With LAK on r2SCAN geometries, we obtain for β-Ga2O3 (C2/m) containing Ce_Ga defects at 9.5×10²⁰ cm⁻³ (2.5% of all Ga sites) (r2SCAN cell dimensions of the dopant-free crystal, periodic neutral dopants on 6-coordinate sites with O ligands, spin-orbit effects excluded) (remark: not checked against measurements; dopant states pin the Fermi level, so the carrier count is an estimate) a mean energy of the third-lowest majority-spin Ce f level in the conduction band (above the valence band edge) of 5.93 eV, a bottom of the third-lowest majority-spin Ce f level in the conduction band (above the valence band edge) of 5.83 eV, a top of the third-lowest majority-spin Ce f level in the conduction band (above the valence band edge) of 6.03 eV, a filling of the third-lowest majority-spin Ce f level in the conduction band of 0.0 % and a share on Ce of the third-lowest majority-spin Ce f level in the conduction band of 89 %.

With r2SCAN, we obtain for InGaZnO4:Ce (R3m, 25% substitution on the Ga site, [Ce] = 3.1×10²¹ cm⁻³) (Ga and Zn on separate crystal planes, periodically arranged neutral dopants, cell fixed to the undoped r2SCAN one, spin-orbit interaction omitted) (remark: not checked against measurements; its carriers are neither clearly free nor bound) a mean energy of the third-lowest majority-spin Ce f level in the conduction band (above the valence band edge) of 4.80 eV, a bottom of the third-lowest majority-spin Ce f level in the conduction band (above the valence band edge) of 4.77 eV, a top of the third-lowest majority-spin Ce f level in the conduction band (above the valence band edge) of 4.87 eV, a filling of the third-lowest majority-spin Ce f level in the conduction band of 0.0 % and a share on Ce of the third-lowest majority-spin Ce f level in the conduction band of 97 %.